crystal	symmetry	case	experiment	functional	remark	result
Sb2Te3	-	2D form	-	DFT-HSE06	-	conduction band minimum below the vacuum level 4.3 eV
ZnPd4Mn	P21/m	(010) face, 6.2 Å film	-	DFT (LDA)	not the ground state; doubtful	spin polarization near E_F -5.88 %
Pt4SiGe3	I4mm	-	-	DFT (LDA)	doubtful: it includes the strain energy of another functional's geometry	E_f -0.5 eV per atom
CsKCd2Cl6	Fm-3m	-	-	DFT-PBEsol	-	E_f -1.5 eV per atom
NiIn3	C2/m	-	-	revTPSS	-	computed band-gap energy 0.0 eV
AuLa	Cmcm	(010) face, 11.4 Å film	-	SevenNet-0 (machine-learned potential)	-	specific surface energy 0.4 J/m²
brookite TiO2	-	(010) face, 4.6 Å film	TiO2 (rutile, P42/mnm): electron affinity 4 eV	DFT-PBE	-	conduction band minimum below the vacuum level 4.7 eV
Sn2Cu5Ag	Pmm2	-	-	DFT-PBEsol	-	density of states within about 0.4 eV of the Fermi energy 0.257 states/eV per atom
TiNbRu2	Fm-3m	-	-	DFT-PBE	-	length of lattice vector a 6.260 Å
TiSnSe4	C2/m	sheet, 1 layer	-	r2SCAN+rVV10	-	work function Φ 5.9 eV
Sn2GeSe6	P-31m	2D form, 1 layer	-	PBEsol+D3(BJ)	-	valence band maximum below the vacuum level 5.7 eV
Al2MgSiO6	P-3m1	Au substituting for Mg, 1 in 4	-	PBE+D3(BJ)	-	computed maximum bandgap in the neighbourhood of the Fermi energy 1.105 eV; computed occupied-unoccupied gap 0.000 eV